| compound | symmetry | case | theory | remark | result |
|---|---|---|---|---|---|
| tetragonal Ca5GaGe2 | I4/mcm | Si_Ga defect, site fraction 1/4 | DFT-r2SCAN | - | unit cell dimension a 7.741 Å; c 14.89 Å; ⟨dNN⟩ (dopant site, 8-fold coordination) 3.246 Å; ΔV_atom/V_atom -0.818 % |
| tetragonal Rb2MgMnF6 | P4/mmm | - | DFT-r2SCAN | not the ground state | largest single-site spin moment (m_max) 4.404 μB |
| tetragonal WTiO4 | I-4m2 | - | DFT-r2SCAN | - | formation energy -2.57 eV atom⁻¹ |
| tetragonal LaNi4Si2 | I4/mcm | (1 0 1) surface plane, 10.3 Å thin film | DFT-HSE06 | - | calculated VBM–CBM gap 0.00 eV |
| tetragonal AgCu2Al2 | P4/mbm | (1 0 0) surface plane, 7.1 Å thin film | DFT-r2SCAN | - | electronic DOS in a window of about ±0.2 eV centered on the Fermi energy 0.221 states/eV per atom |
| monoclinic Ca3Zn2Si4 | C2/m | - | DFT-PBEsol | without LO-TO splitting | highest phonon wavenumber at q = 0 (without LO–TO splitting) 424 cm⁻¹ |
| orthorhombic HfTaNb6 | Amm2 | Ta_Nb^× defect (site 2 of 4), vs. pure elements, 32 atoms/cell | N12 | doubtful: it includes the strain energy of another functional's geometry | E_form 0.03 eV |
| monoclinic Ga4P3As | Cc | Si_P defect (site 1 of 3), site fraction 1/12 | DFT-HSE06 | - | calculated HOMO-LUMO gap 0.000 eV |
| Ce2U2B3C5 | Pmm2 | - | DFT-r2SCAN | - | formation energy -0.45 eV atom⁻¹ |
| Ni3Sb | I4/mmm | (100) surface, 9.2 Å film | DFT-HSE06 | - | calculated VBM–CBM gap 0.00 eV |
| tetragonal Ta5Mo4Fe | P4/mmm | V_Mo^× defect (14-fold site), vs. pure elements, 40 atoms/cell | DFT-PBEsol | - | E_form 3.28 eV |
| orthorhombic CdZnS2 | Pmn2_1 | (1 0 0) surface plane, 7.9 Å thin film | DFT-HSE06 | - | surface energy 0.35 J/m^2 |
| Sn4Zn4Te7Se | Cm | - | rev-vdW-DF2 | doubtful: the k-mesh, or the interpolation on it, may be too coarse | reflectance (589 nm) 54.57 %; refractive index at 589 nm 3.411; extinction coefficient k at 589 nm 3.252 |
| hexagonal V4AuAlC2 | P-6m2 | - | r2SCAN+SOC | - | electronic DOS in a window of about ±0.2 eV centered on the Fermi energy 0.489 states/eV per atom |
| orthorhombic dimolybdenum carbide | - | - | optPBE-vdW | - | electronic DOS in a window of about ±0.4 eV centered on the Fermi energy 0.601 states/eV per atom |
| tetragonal CaPb | P4/mmm | (1 1 0) surface plane, 10.1 Å thin film | DFT-r2SCAN | - | average nearest-neighbor distance 3.352 Å; z_max − z_min of the slab's atomic positions 7.762 Å; shortest interatomic distance 3.328 Å |
| rhombohedral Ru2Ni2Cu3 | R3m | - | DFT-PBEsol | - | calculated VBM–CBM gap 0.00 eV |
| tetragonal LaFeCN | P4/nmm | Ga_Fe defect, site fraction 1/8 | r2SCAN-L | doubtful: it includes the strain energy of another functional's geometry | ΔE_sub 1.03 eV |
| orthorhombic ZrCrMo5P4 | Amm2 | - | AM05 | - | electronic DOS in a window of about ±0.4 eV centered on the Fermi energy 0.699 states/eV per atom; spin polarization ratio near the Fermi energy 18.16 %; largest single-site spin moment (m_max) 1.595 μB |
| HgZn5Te6 | R3 | Sb substituting for Te (site 2 of 4), 1 in 12 | DFT-r2SCAN | - | ΔE_sub 1.60 eV |
| cubic CrMnCoSi | F-43m | - | r2SCAN+rVV10 | doubtful: the run may have ended in a false, metastable or unconverged electronic or spin state | electronic DOS in a window of about ±0.4 eV centered on the Fermi energy 0.411 states/eV per atom; spin polarization ratio near the Fermi energy 43.78 %; largest single-site spin moment (m_max) 3.523 μB |
| tetragonal ZrTi3O8 | P-4m2 | V_Ti^× defect (site 1 of 2), vs. pure elements, 48 atoms/cell | r2SCAN+D3(BJ)-ATM | doubtful: the cell isn't fully relaxed | E_form 16.90 eV |
| cubic K2SCl6 | Fm-3m | - | DFT-r2SCAN | - | unit cell dimension a 9.724 Å |
| Al2CS | I-42d | (110) surface, 8.9 Å film | DFT-HSE06 | - | surface energy 1.61 J/m^2 |